r²SCAN+D3(BJ) predicts that BaRaCaWO6 (F-43m) has an electron effective mass of 0.82 m_e.

SCAN predicts that ordered BeSi0.5Ge0.5P1.5Sb0.5 (P1) has an electron effective mass of 0.28 m_e.